1. clean (111)B surface of GaAs with 2×2 reconstruction, reaction H2O(g) → OH* + H* (dissociative adsorption) at two atoms of one trimer (bare As and bare As), 1.66 nm² surface cell: r²SCAN+rVV10 d(O–As) at the TS (bond formed) 2.13 angstrom, d(H–As) at the TS (bond formed) 1.57 angstrom, transition-state interatomic distance of the O–H bond broken in the reaction 1.73 angstrom, lower limit of the transition-state imaginary frequency 805 cm^-1